Within HSE06 on r2SCAN geometries, a Ga atom (bonded to 5 O; 2.37 Å from the defect) at interstitial H (charge -1; as a hydroxyl; nearest metals Ga at 2.4 Å, Zn at 2.5 Å, Ga at 3.1 Å, Ga at 3.6 Å and Zn at 3.6 Å) in amorphous InGaZnO4 of low density (5.24 g/cm³) (remark: such values missed their lab check; a learned potential made the glass; it may ionize in a larger cell; metals trap two of the electrons, and in HSE06 such forms are almost never as stable as charge +1; includes a lasting rearrangement of the glass; the sign means little, as η is near 1) is found to have a nuclear quadrupole coupling constant C_Q of ⁷¹Ga of 11.1 MHz.